Simulation summary

With r2SCAN, Reuss's bound at 300 K, we obtain for palladium arsenide (Pd₆As) (space group P4/mmm, No. 123) a r2SCAN Reuss-averaged bulk modulus at 300 K of 158.5 GPa.